DFT results

| formula | symmetry | case | method | remark | result |
|---|---|---|---|---|---|
| orthorhombic Cu₃Al intermetallic | No. 59 | Cu-rich by 0.2 at.%, lattice parameter a smaller than b | r2SCAN + transition-state theory with r2SCAN vibrations | this method missed its lab check on diffusion in compounds; leaves out a mechanism that could be faster; a lower path may exist | Ea(Df.u., ∥ c, 300 °C) for net transport of whole formula units, non-tracer 2.56 eV; log10[Df.u. (cm² s⁻¹)] for net mass transport, not tracer diffusion, at 100 °C, ∥ c -32.0; log10[Df.u. (cm² s⁻¹)] for net mass transport, not tracer diffusion, at 300 °C, ∥ c -21.5; log10[Df.u. (cm² s⁻¹)] for net mass transport, not tracer diffusion, at 400 °C, ∥ c -18.2; D0,c(formula unit), net transport, not tracer 9 cm²/s; activation volume of the effective mass-transport diffusion coefficient of complete formula units, non-tracer, ∥ c 0.96 atomic volumes |
| tetragonal Al₄Ca intermetallic | No. 139 | 0.2 at.% Al-rich | PBEsol + transition-state theory with r2SCAN vibrations | the same calculation in r2SCAN missed its lab check on diffusion in compounds; a lower path may exist | Ea(Df.u., ∥ c, 300 °C) for net transport of whole formula units, non-tracer 4.94 eV; log10[Df.u. (cm² s⁻¹)] for net mass transport, not tracer diffusion, at 100 °C, ∥ c -60.1; log10[Df.u. (cm² s⁻¹)] for net mass transport, not tracer diffusion, at 300 °C, ∥ c -36.8; log10[Df.u. (cm² s⁻¹)] for net mass transport, not tracer diffusion, at 400 °C, ∥ c -30.4 |
| orthorhombic Al₃Ni intermetallic | No. 62 | stoichiometric compound | r2SCAN + transition-state theory with r2SCAN vibrations | this method missed its lab check on diffusion in compounds; leaves out a mechanism that could be faster; a lower path may exist | activation energy for net-transport (non-tracer) diffusion of whole formula units along the a axis at 300 °C 2.56 eV; log10 of the mass-transport (not tracer) diffusion coefficient of whole formula units in cm²/s at 100 °C along the a axis -34.5; log10 of the mass-transport (not tracer) diffusion coefficient of whole formula units in cm²/s at 300 °C along the a axis -22.4; log10 of the mass-transport (not tracer) diffusion coefficient of whole formula units in cm²/s at 400 °C along the a axis -19.1; frequency factor D0 for net diffusion of complete formula units along [100], not tracer diffusion 1 cm²/s; activation volume ΔV* of the net-transport diffusion coefficient of complete formula units along a (not a tracer coefficient) 0.27 atomic volumes |
| tetragonal Al₃Nb intermetallic | No. 139 | tI8 (D0_22) structure, exact stoichiometry | RPBE + transition-state theory with r2SCAN vibrations | the same calculation in r2SCAN missed its lab check on diffusion in compounds; leaves out a mechanism that could be faster; a lower path may exist | Ea(Df.u., ∥ c, 300 °C) for net transport of whole formula units, non-tracer 4.56 eV; log10[Df.u. (cm² s⁻¹)] for net mass transport, not tracer diffusion, at 100 °C, ∥ c -60.7; log10[Df.u. (cm² s⁻¹)] for net mass transport, not tracer diffusion, at 300 °C, ∥ c -39.2; log10[Df.u. (cm² s⁻¹)] for net mass transport, not tracer diffusion, at 400 °C, ∥ c -33.3 |
| orthorhombic Rh₂Si (rhodium silicide) | No. 62 | 0.2 at.% Rh-rich | RPBE + transition-state theory with r2SCAN vibrations | the same calculation in r2SCAN missed its lab check on diffusion in compounds; a lower path may exist | diffusion activation energy Q in the b direction at 300 °C for net transport of entire formula units (not tracer diffusion) 2.80 eV; lg(D∥b/(cm²/s)) for net, non-tracer transport of complete formula units, T = 100 °C -40.4; lg(D∥b/(cm²/s)) for net, non-tracer transport of complete formula units, T = 300 °C -27.7; lg(D∥b/(cm²/s)) for net, non-tracer transport of complete formula units, T = 400 °C -23.9 |
| rhombohedral Al₅Mo intermetallic | No. 167 | stoichiometric compound | r2SCAN + transition-state theory with r2SCAN vibrations | this method missed its lab check on diffusion in compounds; a lower path may exist | Ea of the formula-unit net-transport diffusivity (not tracer) at 300 °C, ⊥ c 4.98 eV; log10[Df.u. (cm² s⁻¹)] for net mass transport, not tracer diffusion, at 100 °C, ⊥ c -65.0; log10[Df.u. (cm² s⁻¹)] for net mass transport, not tracer diffusion, at 300 °C, ⊥ c -41.5; log10[Df.u. (cm² s⁻¹)] for net mass transport, not tracer diffusion, at 400 °C, ⊥ c -35.0; D0,⟂c(formula unit), net transport, not tracer 200 cm²/s; ΔV* of the net-transport diffusivity of whole formula units (not tracer), in the basal plane 0.51 atomic volumes |
| Zr4Al3 | P6/mmm | 0.2 at.% excess Zr | r2SCAN + transition-state theory with r2SCAN vibrations | this method missed its lab check on diffusion in compounds; leaves out a mechanism that could be faster; uses lower magnetic states in which it wasn't relaxed; a lower path may exist | Ea of the formula-unit net-transport diffusivity (not tracer) at 300 °C, ⊥ c 2.44 eV; log10[Df.u. (cm² s⁻¹)] for net mass transport, not tracer diffusion, at 100 °C, ⊥ c -38.7; log10[Df.u. (cm² s⁻¹)] for net mass transport, not tracer diffusion, at 300 °C, ⊥ c -27.2; log10[Df.u. (cm² s⁻¹)] for net mass transport, not tracer diffusion, at 400 °C, ⊥ c -24.0; D0,⟂c(formula unit), net transport, not tracer 2e-06 cm²/s; ΔV* of the net-transport diffusivity of whole formula units (not tracer), in the basal plane 0.65 atomic volumes |
| monoclinic AuAl intermetallic | No. 11 | stoichiometric composition, β = 92° | r2SCAN + transition-state theory with r2SCAN vibrations | this method missed its lab check on diffusion in compounds; a lower path may exist | Arrhenius activation energy at 300 °C of the net-transport (not tracer) diffusivity of whole formula units (across (100)) 2.10 eV; log10 of the net-transport (not tracer) diffusivity of whole formula units in cm²/s at 100 °C (across (100)) -28.8; log10 of the net-transport (not tracer) diffusivity of whole formula units in cm²/s at 300 °C (across (100)) -18.9; log10 of the net-transport (not tracer) diffusivity of whole formula units in cm²/s at 400 °C (across (100)) -16.2; D0 (net transport of whole f.u., ⊥ (100)) 0.4 cm²/s; activation volume of the net-transport (not tracer) diffusivity of whole formula units (across (100)) 0.99 atomic volumes |